DFT results

an O vacancy in a stack of monoclinic HfO2(010) sandwiched between W(110) electrodes (3-fold Hf-coordinated site in m-HfO2, 8.8 Å from the electrode's outermost plane at interface 2, 9.4×10¹³ cm⁻²) was studied in LAK (remark: one site in one model; not checked against measurements), where its formation energy at the electrode's Fermi level (against O2 molecules) equals 6.73 eV, its scavenging energy to move this site's O into the electrode (negative if favourable) (between the electrode's inner atoms) equals 7.52 eV and its energy to move this site's O to the nearer interface (negative if favourable) equals 2.44 eV. Within r2SCAN, an N vacancy in a stack of amorphous Al2O3 between TaN(001) electrodes (4.4 Å inside the electrode from interface 1, at a site bonded to 6 Ta, 8.0×10¹³ per cm²) (remark: one site in one model; includes a wider rearrangement of the stack; not checked against measurements) is found to have a formation energy at the electrode's Fermi level (against N2 molecules) of 0.53 eV. Within LAK, Al on Mo's site in a stack of amorphous Al2O3 between Mo(110) electrodes (in the electrode's outer plane at interface 1, at a site bonded to 3 Al + 10 Mo, 8.9×10¹³ per cm²) (remark: one site in one model; not checked against measurements) is found to have a formation energy at the electrode's Fermi level (against fcc Al and bcc Mo) of -0.54 eV. F interstitial in a TiN(001)/monoclinic HfO2(010)/TiN(001) stack (in the electrode, 2.3 Å from interface 1, 9.4×10¹³ cm⁻²) was studied in PBEsol (remark: one site in one model; the defect moves or rebonds away from this site; not checked against measurements), where its formation energy at the electrode's Fermi level (against F2 molecules) equals 0.76 eV. an N vacancy in a stack of amorphous HfO2 and amorphous SiO2 between TiN(001) electrodes with 1.7 more O per nm² (4.2 Å inside the electrode from interface 1 (with the amorphous HfO2), at a site bonded to 6 Ti, 8.6×10¹³ per cm²) was studied in LAK (remark: one site in one model; not checked against measurements), where its formation energy at the electrode's Fermi level (against N2 molecules) equals 2.81 eV. Within HSE06, interstitial H in a stack of amorphous SiO2 between TaN(001) electrodes with 4.0 more O per nm² (8.2 Å from the electrode's outer plane at interface 1, in the amorphous SiO2, 8.0×10¹³ per cm²) (remark: one site in one model; includes a wider rearrangement of the stack; only one void was searched; not checked against measurements) is found to have a formation energy at the electrode's Fermi level (against H2 molecules) of -1.47 eV. interstitial O in a stack of orthorhombic Hf0.5Zr0.5O2 between TiN(111) electrodes with 5.6 more O per nm² (in the electrode, 2.6 Å from interface 1, 6.3×10¹³ cm⁻²) was studied in HSE06 (remark: one site in one model; run without spin; not checked against measurements), where its formation energy at the electrode's Fermi level (against O2 molecules) equals 1.08 eV. Within HSE06, Al at N's lattice site in an m-ZrO2(010) stack between TiN(001) electrodes, excess O 5.5 nm⁻² (2.0 Å from the electrode's outer plane at interface 1, at a site bonded to 5 Ti, 9.2×10¹³ per cm²) (remark: one site in one model; the defect moves or rebonds away from this site; includes another atom's leaving its site; a hybrid's energy for a metal is a doubtful reference; not checked against measurements) is found to have a formation energy at the electrode's Fermi level (against fcc Al and N2 molecules) of -2.64 eV. Within LAK, V_O in TaN(001)/a-HfO2/TaN(001) with 4.8 additional O/nm² (N = 8.0×10¹³ cm⁻², 2.0 Å from the electrode's outermost plane at interface 2, site with 2 Hf and 1 Ta bonds) (remark: one site in one model; the defect moves or rebonds away from this site; not checked against measurements) is found to have a formation energy at the electrode's Fermi level (against O2 molecules) of 4.82 eV, a scavenging energy to move this site's O into the electrode (negative if favourable) (in a vacancy of N that the electrode already has) of 3.18 eV and an energy to move this site's O to the nearer interface (negative if favourable) of 1.93 eV. a C vacancy in a stack of monoclinic HfO2(001) between Ti3AlC(001) electrodes (electrode side of interface 1, 2.0 Å from the interface, 6 Ti neighbours, 7.5×10¹³ /cm²) was studied in HSE06 (remark: one site in one model; run without spin; not checked against measurements), where its formation energy at the electrode's Fermi level (against graphite) equals 2.44 eV. Within LAK, C on O's site in a stack of monoclinic HfO2(001) between TaC(001) electrodes (N = 7.5×10¹³ cm⁻², 1.3 Å from the electrode's outermost plane at interface 1, site with 2 Hf and 1 Ta bonds) (remark: one site in one model; the defect moves or rebonds away from this site; not checked against measurements) is found to have a formation energy at the electrode's Fermi level (against graphite and O2 molecules) of 5.84 eV. Within r2SCAN, interstitial O in a stack of orthorhombic Hf0.5Zr0.5O2 between W(001) electrodes with 6.0 more O per nm² (7.1 Å from the electrode's outer plane at interface 1, in the orthorhombic Hf0.5Zr0.5O2, 7.5×10¹³ per cm²) (remark: one site in one model; the defect moves or rebonds away from this site; includes a wider rearrangement of the stack; a lone defect's would differ; only one void was searched; not checked against measurements) is found to have a formation energy at the electrode's Fermi level (against O2 molecules) of -4.18 eV.